Compound  Case  Functional  Remark  Result
amorphous oxide of In and Zn in the atomic ratio 5:1  O atom (bonded to 3 In; to 4 In without the defect; 2.29 Å from the defect) at an O vacancy (charge +2; the missing O was bonded to 4 In; nearest metals In at 2.4 Å, In at 2.4 Å, In at 2.6 Å, In at 2.7 Å and In at 3.6 Å)  r2SCAN meta-GGA  not checked against measurements; a learned potential made the glass; without the cell's charged background, about 0.2 eV higher per unit of positive charge; with the core hole its sign may differ  initial-state O 1s binding-energy shift (relative to its element's mean in the defect-free film) -0.03 eV; initial-state O 1s binding-energy shift (relative to the same atom without the defect) 0.27 eV
amorphous oxide with a metal composition of In:Ga:Zn = 3:2:1  O atom (of a hydroxyl; neighbours Ga at 1.89 Å (which has 4 O), In at 2.22 Å (6 O); H at 0.970 Å; 0.97 Å from the defect) at an O vacancy holding two H (charge +2; as one H on metal and a hydroxyl; the missing O was bonded to 1 In, 1 Ga and 1 Zn; nearest metals Zn at 1.9 Å, Ga at 1.9 Å, In at 2.3 Å, Ga at 3.3 Å and In at 3.7 Å)  r2SCAN meta-GGA  not checked against measurements; a learned potential made the glass; without the cell's charged background, about 0.2 eV higher per unit of positive charge; with the core hole its sign may differ  initial-state O 1s binding-energy shift (relative to its element's mean in the defect-free film) 1.11 eV; initial-state O 1s binding-energy shift (relative to the same atom without the defect) 1.12 eV
amorphous InGaZnO4 (cooled at 3 K/ps)  O atom (bonded to 1 In and 3 Zn; 3.89 Å from the defect) at an O vacancy holding two H (charge +2; as one H on metal and a hydroxyl; the missing O was bonded to 2 In and 2 Zn; nearest metals In at 2.1 Å, In at 2.1 Å, Zn at 2.2 Å, Zn at 2.5 Å and Ga at 3.4 Å)  r2SCAN meta-GGA  not checked against measurements; a learned potential made the glass; without the cell's charged background, about 0.2 eV higher per unit of positive charge; with the core hole its sign may differ  initial-state O 1s binding-energy shift (relative to its element's mean in the defect-free film) 0.07 eV; initial-state O 1s binding-energy shift (relative to the same atom without the defect) 0.08 eV
amorphous oxide with a metal composition of In:Ga:Zn = 2:1:2  O atom (bonded to 2 In and 2 Zn; 3.71 Å from the defect) at an O vacancy holding one H (charge -1; as H on metal; the missing O was bonded to 1 Ga and 3 Zn; nearest metals Zn at 1.7 Å, Ga at 2.1 Å, Zn at 2.5 Å, Zn at 2.8 Å and In at 2.8 Å)  r2SCAN meta-GGA  not checked against measurements; a learned potential made the glass; it may ionize in a larger cell; metals trap two of the electrons, and in HSE06 such forms are almost never as stable as charge +1; without the cell's charged background, about 0.2 eV higher per unit of positive charge; with the core hole its sign may differ  initial-state O 1s binding-energy shift (relative to its element's mean in the defect-free film) -0.09 eV; initial-state O 1s binding-energy shift (relative to the same atom without the defect) 0.29 eV
amorphous oxide of Ga and Zn in the atomic ratio 2:1  O atom (bonded to 2 Ga and 1 Zn; 2.60 Å from the defect) at an O vacancy holding two H (charge 0; as two H on metals; the missing O was bonded to 2 Ga and 1 Zn; nearest metals Ga at 1.7 Å, Zn at 1.8 Å, Ga at 2.1 Å, Ga at 3.0 Å and Ga at 3.3 Å)  r2SCAN meta-GGA  not checked against measurements; a learned potential made the glass; with the core hole its sign may differ  initial-state O 1s binding-energy shift (relative to its element's mean in the defect-free film) 0.33 eV; initial-state O 1s binding-energy shift (relative to the same atom without the defect) -0.25 eV
amorphous oxide with a metal composition of In:Ga:Zn = 5:1:3  O atom (neighbours Ga at 1.82 Å (which has 4 O), Zn at 1.99 Å (4 O), In at 2.10 Å (5 O); 2.57 Å from the defect) at an O vacancy (charge +2; the missing O was bonded to 2 In and 1 Ga; nearest metals In at 1.4 Å, In at 2.5 Å, Zn at 2.9 Å, Ga at 3.0 Å and Zn at 3.3 Å)  r2SCAN meta-GGA  not checked against measurements; a learned potential made the glass; includes a lasting rearrangement of the glass; without the cell's charged background, about 0.2 eV higher per unit of positive charge; with the core hole its sign may differ  initial-state O 1s binding-energy shift (relative to its element's mean in the defect-free film) 0.07 eV; initial-state O 1s binding-energy shift (relative to the same atom without the defect) 0.57 eV
amorphous oxide with a metal composition of In:Ga:Zn = 1:3:6  O atom (bonded to 1 In and 3 Zn; 3.35 Å from the defect) at an O vacancy holding two H (charge 0; as two H on metals; the missing O was bonded to 1 Ga and 3 Zn; nearest metals Ga at 1.6 Å, Zn at 2.1 Å, Zn at 2.2 Å, Zn at 2.7 Å and Zn at 3.4 Å)  r2SCAN meta-GGA  not checked against measurements; a learned potential made the glass; with the core hole its sign may differ  initial-state O 1s binding-energy shift (relative to its element's mean in the defect-free film) -0.20 eV; initial-state O 1s binding-energy shift (relative to the same atom without the defect) 0.09 eV
amorphous oxide with a metal composition of In:Ga:Zn = 2:1:3  O atom (bonded to 1 In and 3 Zn; 3.55 Å from the defect) at an O vacancy (charge +2; the missing O was bonded to 1 In, 1 Ga and 2 Zn; nearest metals Zn at 2.1 Å, Zn at 2.3 Å, In at 2.4 Å, Ga at 2.4 Å and Zn at 3.3 Å)  r2SCAN meta-GGA  not checked against measurements; a learned potential made the glass; without the cell's charged background, about 0.2 eV higher per unit of positive charge; with the core hole its sign may differ  initial-state O 1s binding-energy shift (relative to its element's mean in the defect-free film) 0.04 eV; initial-state O 1s binding-energy shift (relative to the same atom without the defect) 0.17 eV
amorphous oxide with a metal composition of In:Ga:Zn = 1:4:1  O atom (bonded to 4 Ga; 3.67 Å from the defect) at interstitial H (charge -1; as a hydroxyl; nearest metals Zn at 2.3 Å, Ga at 2.3 Å, In at 2.5 Å, Ga at 2.8 Å and Ga at 3.0 Å)  r2SCAN meta-GGA  not checked against measurements; a learned potential made the glass; metals trap two of the electrons, and in HSE06 such forms are almost never as stable as charge +1; without the cell's charged background, about 0.2 eV higher per unit of positive charge; with the core hole its sign may differ  initial-state O 1s binding-energy shift (relative to its element's mean in the defect-free film) -0.03 eV; initial-state O 1s binding-energy shift (relative to the same atom without the defect) 0.16 eV
amorphous oxide of Ga and Zn in the atomic ratio 1:5  O atom (of a hydroxyl; neighbours Zn at 1.98 Å (which has 4 O), Zn at 2.02 Å (4 O), Zn at 2.03 Å (4 O); H at 1.008 Å; 1.01 Å from the defect) at interstitial H (charge +1; as a hydroxyl; nearest metals Zn at 2.4 Å, Zn at 2.5 Å, Zn at 2.5 Å, Zn at 2.6 Å and Zn at 2.6 Å)  r2SCAN meta-GGA  not checked against measurements; a learned potential made the glass; without the cell's charged background, about 0.2 eV higher per unit of positive charge; with the core hole its sign may differ  initial-state O 1s binding-energy shift (relative to its element's mean in the defect-free film) 0.59 eV; initial-state O 1s binding-energy shift (relative to the same atom without the defect) 1.51 eV
amorphous oxide with a metal composition of In:Ga:Zn = 2:3:1  O atom (bonded to 1 Ga and 2 Zn; 2.67 Å from the defect) at an O vacancy holding one H (charge +1; as H on metal; the missing O was bonded to 2 In and 1 Ga; nearest metals Ga at 1.9 Å, In at 1.9 Å, In at 2.5 Å, Ga at 2.9 Å and Zn at 3.0 Å)  r2SCAN meta-GGA  not checked against measurements; a learned potential made the glass; without the cell's charged background, about 0.2 eV higher per unit of positive charge; with the core hole its sign may differ  initial-state O 1s binding-energy shift (relative to its element's mean in the defect-free film) 0.14 eV; initial-state O 1s binding-energy shift (relative to the same atom without the defect) 0.21 eV
amorphous oxide of In and Zn in the atomic ratio 1:2  O atom (bonded to 2 In and 2 Zn; 3.31 Å from the defect) at an O vacancy (charge +2; the missing O was bonded to 1 In and 3 Zn; nearest metals Zn at 1.6 Å, Zn at 2.2 Å, Zn at 2.2 Å, In at 3.2 Å and In at 3.3 Å)  r2SCAN meta-GGA  not checked against measurements; a learned potential made the glass; includes a lasting rearrangement of the glass; without the cell's charged background, about 0.2 eV higher per unit of positive charge; with the core hole its sign may differ  initial-state O 1s binding-energy shift (relative to its element's mean in the defect-free film) 0.05 eV; initial-state O 1s binding-energy shift (relative to the same atom without the defect) 0.14 eV
glassy In2O3  O atom (neighbours In at 2.07 Å (which has 5 O), In at 2.15 Å (5 O), In at 2.21 Å (6 O), In at 2.30 Å (6 O)), defect-free, melt-quenched sample 5  r2SCAN meta-GGA  not checked against measurements; a learned potential made the glass  initial-state O 1s binding-energy shift (relative to its element's mean in the defect-free film) 0.23 eV
amorphous Ga-Zn oxide (Ga:Zn = 1:2)  O atom (bonded to 1 Ga and 3 Zn; 2.79 Å from the defect) at interstitial H (charge -1; as a hydroxyl; nearest metals Zn at 2.3 Å, Zn at 2.4 Å, Zn at 2.4 Å, Zn at 2.7 Å and Ga at 2.9 Å)  r2SCAN meta-GGA  not checked against measurements; a learned potential made the glass; it may ionize in a larger cell; metals trap two of the electrons, and in HSE06 such forms are almost never as stable as charge +1; includes a lasting rearrangement of the glass; without the cell's charged background, about 0.2 eV higher per unit of positive charge; with the core hole its sign may differ  initial-state O 1s binding-energy shift (relative to its element's mean in the defect-free film) -0.01 eV; initial-state O 1s binding-energy shift (relative to the same atom without the defect) -0.35 eV
amorphous In-Ga-Zn oxide (In:Ga:Zn = 5:1:6)  O atom (bonded to 1 In and 2 Zn; to 2 In and 2 Zn without the defect; 3.49 Å from the defect) at an O vacancy with one H 3.2 Å away (charge -1; as H on metal; the missing O was bonded to 1 In, 1 Ga and 1 Zn; the metals nearest to the vacant site are In at 1.7 Å, In at 2.0 Å, In at 2.3 Å, Zn at 2.3 Å and Zn at 3.7 Å)  r2SCAN meta-GGA  not checked against measurements; a learned potential made the glass; the structure isn't a minimum in HSE06; metals trap two of the electrons, and in HSE06 such forms are almost never as stable as charge +1; without the cell's charged background, about 0.2 eV higher per unit of positive charge; with the core hole its sign may differ  initial-state O 1s binding-energy shift (relative to its element's mean in the defect-free film) 0.08 eV; initial-state O 1s binding-energy shift (relative to the same atom without the defect) -0.35 eV
amorphous oxide of Ga and Zn in the atomic ratio 5:1  O atom (bonded to 2 Ga and 1 Zn; 3.46 Å from the defect) at an O vacancy (charge 0; the missing O was bonded to 3 Ga; nearest metals Ga at 1.5 Å, Ga at 1.8 Å, Ga at 2.4 Å, Zn at 3.2 Å and Ga at 3.5 Å)  r2SCAN meta-GGA  not checked against measurements; a learned potential made the glass; with the core hole its sign may differ  initial-state O 1s binding-energy shift (relative to its element's mean in the defect-free film) 0.09 eV; initial-state O 1s binding-energy shift (relative to the same atom without the defect) 0.22 eV